Calculated properties

Cr8Pt [No. 139], lattice fixed to that of V8Pt by LDA → DOS within ~0.2 eV of EF 1.229 states/eV per atom
TaFe4Hg [No. 216], lattice fixed to that of TaFe4Zn by AM05 → DOS within ~0.2 eV of EF 0.737 states/eV per atom, spin polarisation in the vicinity of the Fermi level 2.06 %, largest on-site spin moment 1.679 Bohr magnetons
Ta5Ni [P4/mmm] by r²SCAN-L → DOS within ~0.2 eV of EF 1.204 states/eV per atom
L10 AuCu, +0.8% strain applied along the [110] axis by vdW-DF3-opt2 → DOS within ~0.2 eV of EF 0.303 states/eV per atom, strain energy per atom 0.170 meV/atom, axial stress under uniaxial loading (tensile positive) 0.517 GPa
NbCu [No. 129] by PBEsol → DOS within ~0.2 eV of EF 0.961 states/eV per atom, Fermi velocity averaged over the Fermi surface 2.981 10⁵ m/s
W5Ta [No. 123], (001) plane strained biaxially by +2% by SG4 → DOS within ~0.2 eV of EF 0.380 states/eV per atom, strain energy per atom 19.87 meV/atom, mean biaxial stress (tension positive) 9.857 GPa
Sn7C3 [No. 8] by mTASK (remark: doubtful) → DOS within ~0.2 eV of EF 0.162 states/eV per atom
rock-salt InAs [No. 225] by LDA → DOS within ~0.2 eV of EF 0.548 states/eV per atom, Fermi velocity averaged over the Fermi surface 8.871 10⁵ m/s
Zr4GaSi [No. 97], under 6 GPa pressure by HSE12 → DOS within ~0.2 eV of EF 0.530 states/eV per atom
Hf3Ga2 [No. 127], (001) plane strained biaxially by +1% by WC → DOS within ~0.2 eV of EF 1.047 states/eV per atom
W2Ti [No. 63] by r²SCAN → DOS within ~0.2 eV of EF 0.826 states/eV per atom
LaY2RhPd2Al3 [Amm2], +3% uniaxial strain along [001] by WC → DOS within ~0.2 eV of EF 0.686 states/eV per atom
Sc2SbTe [Pmmn] by r²SCAN+D3(BJ)-ATM → DOS within ~0.2 eV of EF 0.453 states/eV per atom
MgCdPt4Ga2 [No. 65] by vdW-DF2 → DOS within ~0.2 eV of EF 0.385 states/eV per atom
YPdGeSi [No. 63], (010) plane strained biaxially by +1.5% by PBEsol → DOS within ~0.2 eV of EF 0.326 states/eV per atom, strain energy per atom 1.990 meV/atom, mean biaxial stress (tension positive) 1.272 GPa
Ru2Ni3 [No. 71] by PBEsol (remark: doubtful) → DOS within ~0.2 eV of EF 1.321 states/eV per atom